{"compound": "amorphous Si3N4 with 4.3 NH2 and 4.3 NH per nm²", "system": "tetrakis(dimethylamido)molybdenum adsorbed on a full inhibitor layer of acetylacetone (enol) (bound by Hacac + NH2* → C5H7O2* + NH3; 3.4 per nm²), 1.16 nm² cell, gas at 10 Pa", "method": "transition-state theory on HSE06-D3(BJ)//r2SCAN+rVV10", "remark": "not checked against measurements; one patch of a glass that a learned potential made; the slab has a lower form; with estimated vibrations", "log₁₀ of the equilibrium fractional surface coverage of the undissociated molecule at 250 °C, reactions excluded": -10.7}
{"compound": "CHCCH* on Si-terminated CoSi2(111) precovered with 16.1 Si*/nm²", "system": "1.12 nm² cell", "method": "rev-vdW-DF2", "net charge of the adsorbed species by Bader analysis [e]": -1.28, "work-function difference between the surface with and without the adsorbate [eV]": -0.31, "maximum harmonic vibrational wavenumber of the adsorbate [cm^-1]": 3048}